Q: What does LAK on r²SCAN geometries give for α-Ga₂O₃ (R-3c) with a 6.25% Mo fraction on the Ga sublattice (2.6×10²¹ cm⁻³) (periodic array of neutral dopants, at the undoped r2SCAN lattice, no spin-orbit coupling) (remark: not checked against measurements; other states lie between the host-like edges)?
A: The calculated Eg(doped) − Eg(undoped), taken between host-like band edges is 0.292 eV.

Q: What does LAK on r²SCAN geometries give for GaAlAs₂ in the P-4m2 structure with 12.5% Zn occupancy of the Al sublattice (1.4×10²¹ cm⁻³) (ordered alloy, periodic array of neutral dopants, at the undoped r2SCAN lattice, no spin-orbit coupling) (remark: the same calculation in HSE06 missed its lab check)?
A: The calculated Eg(doped) − Eg(undoped), taken between host-like band edges is -0.100 eV.

Q: What does TASK on r²SCAN+rVV10 geometries give for V-doped 2H-MoTe₂ (P63/mmc) with 4.17% of Mo sites substituted (5.4×10²⁰ cm⁻³) (bulk layered crystal, periodic array of neutral dopants, at the undoped r2SCAN+rVV10 lattice, no spin-orbit coupling) (remark: the same calculation in HSE06 missed its lab check)?
A: The calculated Eg(doped) − Eg(undoped), taken between host-like band edges is -0.038 eV.

Q: What does HSE06 on r²SCAN geometries give for Pb-doped 4H-SiC (P6₃mc, 1.56% of C sites substituted, 7.6×10²⁰ cm⁻³) (periodic array of neutral dopants, site beside 4 Si (hexagonal), at the undoped r2SCAN lattice, site symmetry 3m, no spin-orbit coupling) (remark: this method missed its lab check; another form is close in energy, and other methods may prefer it; other states lie between the host-like edges)?
A: The calculated Eg(doped) − Eg(undoped), taken between host-like band edges is 0.108 eV.